Calculated properties

Crystal  Theory  Remark  Result
film of tetragonal CsAuCl3(112) on cubic BaSnO3(110)  r²SCAN+rVV10  -  work of separation 0.726 J/m²; shortest distance across 2.02 Å; interface dipole 0.136 eV
R-3m RbSmO2(10-14) on Ia-3 Gd2O3(110)  r²SCAN+rVV10 with HSE06 band edges  4f levels left out  valence offset (film less substrate) 0.496 eV; conduction offset (film less substrate) -0.0114 eV
hexagonal C(0001) deposited on rhombohedral KNdS2(10-14)  r²SCAN+rVV10 with HSE06 band edges  this method failed a lab check: a barrier's change between two metals on one substrate; 4f levels left out  electron barrier 2.29 eV; hole barrier 0.785 eV
Sc/AlGaAs2(001) metal-semiconductor junction  r²SCAN with HSE06 band edges  this method failed a lab check: a barrier's change between two contacts on one III–V crystal; this method failed a lab check: a barrier's change between two nitrides or other such compounds on Si or Ge  electron barrier 0.492 eV; hole barrier 1.25 eV
cubic Ge(110)/spinel Mg2GeO4(110) heterointerface  r²SCAN+rVV10 with HSE06 band edges  -  valence offset (film less substrate) 3.47 eV; conduction offset (film less substrate) -1.11 eV
film of tetragonal FePt(001) on cubic KNiF3(100)  r²SCAN+rVV10  this method failed a lab check: work of separation  work of separation 2.01 J/m²
cubic Na2Se(111)/cubic RuS2(100) heterointerface  r²SCAN+rVV10 with HSE06 band edges  -  valence offset (film less substrate) 0.575 eV; conduction offset (film less substrate) 1.77 eV
rhombohedral KPrO2(10-14)/kesterite Cu2ZnSnS4(001) heterointerface  r²SCAN+rVV10 with HSE06 band edges  4f levels left out  valence offset (film less substrate) -2.01 eV; conduction offset (film less substrate) 1.68 eV
film of trigonal CaMg2Bi2(0001) on trigonal HfS2(0001)  r²SCAN+rVV10  -  work of separation 0.490 J/m²; shortest distance across 2.62 Å; interface dipole -1.21 eV
Al0.125In0.875As/Al0.125In0.875P, strained to AlAs0.25Sb0.75 (110)  HSE06 with spin–orbit coupling  -  electron barrier from the first layer into the second 0.231 eV; hole barrier from the first layer into the second 0.280 eV; theoretical first layer's gap 0.554 eV; theoretical second layer's gap 1.06 eV
film of tetragonal YSi2(001) on NaCl-type ThGe(100)  r²SCAN+rVV10  -  work of separation 1.87 J/m²; shortest distance across 2.48 Å; contact potential 0.759 eV
film of cubic Si(110) on β-YSF(10-10)  r²SCAN+rVV10  -  work of separation 0.802 J/m²; shortest distance across 1.83 Å; interface dipole 1.04 eV